## monoclinic Ba2SiS4 in P2_1/m, no. 11, p-type carriers
r2SCAN+SOC results
Seebeck coefficient (1e+18 cm⁻³ doping, 600 K): 697 uV/K
Seebeck coefficient (1e+19 cm⁻³ doping, 600 K): 499 uV/K
Seebeck coefficient (1e+20 cm⁻³ doping, 600 K): 302 uV/K
Seebeck coefficient (1e+21 cm⁻³ doping, 600 K): 122 uV/K

## A-type Pr2O3 in P-3m1, at 300 K
DFT (r2SCAN) results
lattice thermal conductivity κ_L in the a direction: 5.2 W/(m K)
LTC along the b-axis: 5.2 W/(m K)
lattice thermal conductivity along the c axis: 5.0 W/(m K)

## tetragonal Ba2CaIn2O6 in I4/mmm, no. 139, conduction-band electrons
HSE06+SOC results
Seebeck coefficient (1e+18 cm⁻³ doping, 600 K): -462 uV/K
Seebeck coefficient (1e+19 cm⁻³ doping, 600 K): -269 uV/K
Seebeck coefficient (1e+20 cm⁻³ doping, 600 K): -108 uV/K

## Rb3FeS3 in Cmce, at 300 K
r2SCAN+rVV10 results
third-order force as a percentage of the second-order force for classical thermal displacements: 24
4ph percentage of the scattering rate of heat-carrying modes: 16
percentage of lattice thermal conductivity from wave-like tunnelling: 29

## triclinic Bi4MgO8 in P-1, no. 2
r2SCAN+SOC results
remark: The undoped crystal's own electrons and holes change the coefficient by 10 μV/K or more up to 10¹⁹ per cm³ at 900 K, and the second set's often at heavier doping and lower temperature too. Those values hang on the gap, and on giving electrons and holes the same relaxation time. r2SCAN usually makes a gap too narrow. HSE06 gives these bands a gap of 1.68 eV
Seebeck coefficient along the maximum-conductivity direction at zero doping and T = 600 K: -764 uV/K
Seebeck coefficient along the maximum-conductivity direction at zero doping and T = 900 K: -554 uV/K
Seebeck coeff. (intrinsic, 2nd most conductive direction, 600 K): -434 uV/K
Seebeck coeff. (intrinsic, 2nd most conductive direction, 900 K): -300 uV/K
Seebeck coefficient S of the undoped material at 600 K along the principal axis of lowest conductivity: 592 uV/K
Seebeck coefficient S of the undoped material at 900 K along the principal axis of lowest conductivity: 441 uV/K

## monoclinic Lu2Mo3O12 in C2/c, no. 15, T/K = 300
DFT (r2SCAN) results
phonon frequency below which 50% of the heat is carried for a grain size of 100 nm: 57 1/cm
phonon frequency below which 90% of the heat is carried for a grain size of 100 nm: 330 1/cm

## Mg2TeSe in Cm
r2SCAN+rVV10 results
mean force-constant self-term for Mg: 89 N/m
mean force-constant self-term for Te: 100 N/m
mean force-constant self-term for Se: 104 N/m

## Tb2OS2 in P21/c
DFT (r2SCAN) results
highest lattice vibrational frequency: 523 1/cm
average phonon frequency: 226 1/cm
first-moment Debye temperature: 433 K
width of the widest forbidden frequency range between phonon bands: 68 1/cm
zero-point energy: 42.0 meV atom⁻¹
specific heat capacity at constant volume c_V (T = 298 K): 0.278 J/(g K)

## tetragonal HfZrO4 in I4_1md, no. 109, T/K = 300
DFT (r2SCAN) results
third-order force as a percentage of the second-order force for classical thermal displacements: 12
4ph percentage of the scattering rate of heat-carrying modes: 11
percentage of lattice thermal conductivity from wave-like tunnelling: 38

## Er2O2(CN2) in P-3m1, at 600 K
DFT (r2SCAN) results
third-order force as a percentage of the second-order force for classical thermal displacements: 22
4ph percentage of the scattering rate of heat-carrying modes: 19
percentage of lattice thermal conductivity from wave-like tunnelling: 10

## galena (PbS), conduction-band electrons
HSE06+SOC results
Seebeck coefficient (1e+18 cm⁻³ doping, 300 K): -312 uV/K
Seebeck coefficient (1e+19 cm⁻³ doping, 300 K): -142 uV/K
Seebeck coefficient (1e+20 cm⁻³ doping, 300 K): -52 uV/K

## monoclinic Mn2TiSe4 in Cm, no. 8, T/K = 300
DFT (r2SCAN) results
median mean free path Λ of thermal energy carriers: 9.4 nm
median velocity of the phonons responsible for heat conduction: 2.1 km s⁻¹
median relaxation time of heat-carrying phonons: 4.2 ps